DFT results

| Formula | Space group | Functional | Net moment [μB/atom] |
|---|---|---|---|
| KH2S3 | P1, #1 | r2SCAN+rVV10 | 0.0 |